{"formula": "rubidium lead zinc fluoride (Rb2PbZnF6)", "sg": "#225", "xc": "r2SCAN", "average volume per atom [Å³/atom]": 17.4}
{"formula": "CaGaTeO5", "sg": "C2/c", "xc": "r2SCAN", "average volume per atom [Å³/atom]": 13.4}
{"formula": "sodium iron rhodium oxide (Na3FeRh2O6)", "sg": "#12", "xc": "r2SCAN+U", "average volume per atom [Å³/atom]": 10.7}
{"formula": "CuAu-type NaBi", "xc": "r2SCAN+rVV10", "average volume per atom [Å³/atom]": 27.7}